Simulation summary

When Zr grain-boundary diffusion in the (11-22)[1-100] symmetric tilt GB of HCP Ru is calculated with r²SCAN (remark: this method missed its lab check), the segregation energy from its most stable site in bulk Ru (negative if bound) is -0.58 eV.